Computed values

When HCHO* → HCO* + H* on Ir(111) precovered with 2.9 CH2CHCH2/nm² (lateral cell area: 1.03 nm²) is calculated with harmonic transition-state theory on rev-vdW-DF2 (remark: this method missed its lab check on clean surfaces' barriers; the saddle is mainly another motion than the bond's breaking), the lg(k_fwd/s⁻¹) at 200 °C is 11.8, the lg(k_fwd/s⁻¹) at 300 °C is 11.9, the lg(k_fwd/s⁻¹) at 400 °C is 12.0 and the log10 kb (s⁻¹ per site, unit coverages) at 300 °C is 5.6.
When a perovskite SrZrO3 supercell of 8 formula units with 1 Zr replaced by Ga and 1 H added interstitially (lowest-energy configuration found, zero stress, space group P1, pseudocubic axes with a ≤ b ≤ c) is calculated with LDA (remark: not checked against measurements; includes local shifts around the defects), the avg. Zr polar shift ∥ a is 0.001 Å, the polar displacement parallel to b averaged over zirconium sites is 0.004 Å and the mean polar off-centring of zirconium along the c axis is 0.017 Å.
When an N atom (in C8H25N4Sn; bonded to 2 C and Sn) of reacted Sn(NMe2)4 (turned into C8H25N4Sn (with H from the slab, on Hf and O)) on hydroxylated m-HfO2(001) slab with 7.6 bridge-bonded OH per nm² of surface (surface coverage 0.95 nm⁻²) is calculated with HSE06 ΔSCF on r2SCAN+rVV10 geometries (remark: its lab check passed, but had no case like this; other products may be lower), the EB(N 1s) (adsorbate-free surface E_vac = 0, calibrated to one experimental line) is 403.11 eV.
When a Cl atom (in Cl3HTa; bonded to Ta; Cl-Ta 2.35 Å; one of 2 alike) of the adsorbed product of the step O-TaCl4* + SiH4 → O-TaHCl3* + SiH3Cl (earlier: TaCl5 binds at O-H and loses Cl as HCl) on α-cristobalite SiO2(101) with 4.9 single silanols per nm² (coverage 0.61 per nm²) is calculated with r2SCAN ΔSCF on r2SCAN+rVV10 geometries (remark: not checked against measurements; the product may have lower forms), the core-level Cl 2p3/2 binding-energy shift relative to Cl bonded to Ta in gaseous TaCl5, a mean over 5 such atoms is -1.07 eV, the initial-state term of the Cl 2p3/2 core-level binding-energy shift relative to Cl with an Ta neighbour in gaseous TaCl5, averaged over 5 such atoms is -0.58 eV and the ΔBE_final(Cl 2p3/2) vs. Cl bonded to Ta in gas-phase TaCl5, averaged over 5 atoms of this kind is -0.49 eV.
We ran RPBE on ruthenium at the coincidence-lattice interface between Rh(111) and the N-terminated (000-1) face of wurtzite-structure AlN (one solute atom per 0.75 nm², with AlN strained -0.1% and -0.1% to fit a 4:3 surface-cell match at 30° rotation) (remark: the same calculation in r2SCAN missed its lab check; an idealized interface, with no sites tried inside the AlN) and found that its solute-induced change in the work of separation per solute atom in the Rice-Wang model, solute on the Rh side after fracture (negative = embrittling) is -0.02 eV.
We ran rev-vdW-DF2 on diffusion of subsurface O toward the Si-terminated Mo3Si(110) surface (O coverage 10.3 atoms/nm² (7 per cell), most weakly bound atom moving from its most stable subsurface site (depth ≤ 2.15 Å) to its most stable surface site, the rest staying adsorbed) (remark: not checked against measurements; metastable, as a structure with another adatom moved lies over 1 eV lower; not the effective barrier, as the route passes a lower minimum that would trap the atom) and found that its ETS − EIS without zero-point energy is 0.02 eV.
We ran optB86b-vdW on r2SCAN geometries on Cd migration by the vacancy mechanism in NbSi2 [P6222] (on Si's site, paired with a vacancy of Si, rich limits set by the pure elements or spontaneous vacancies, ignoring other compounds) (remark: the same calculation in r2SCAN missed its lab check; diffusion in real samples may be far faster) and found that its Nb-rich activation energy for diffusion via equilibrium vacancies is 2.32 eV and its Si-rich activation energy for diffusion via equilibrium vacancies is 3.12 eV.
We ran r2SCAN on InAs [F-43m] (under a constant hydrostatic pressure of 4 GPa, in shear on (111) along [11-2], other stresses relaxed, stress and strain counted from the hydrostatic state) and found that its separation of the indium–arsenic neighbours most extended by the load when sheared to 38.5% strain is 2.651 Å.